Calculated properties

compound; symmetry; system; theory; remark; result
Ge3 Sc1 Te6; P21/m, no. 11; -; r2SCAN+rVV10; -; heat of formation -0.32 eV/atom
double perovskite Ca3TeO6; -; -; derived from HSE06, and from the study of self-trapping (r2SCAN, with the carrier's self-interaction removed), with any spin-orbit correction; -; calculated bandgap with any SOC correction, minus the depth of the hole polaron level 3.62 eV
Cu2 Mn3 O8; C2/m, no. 12; (100) facet; r2SCAN; on (100), next to Cu and O; "r2SCAN E_act for H2_ads dissociation 0.62 eV; dissociative adsorption barrier of gas-phase H2 (r2SCAN) 0.525 eV; r2SCAN dissociative adsorption energy of H2 (adjacent fragments) 0.04 eV; ETS for H2 dissociation in r2SCAN 0.52 eV"
ordered In1.5Al0.5O3; Ia-3, no. 206; -; r2SCAN+rVV10; -; magnetic moment 0.00 μB/atom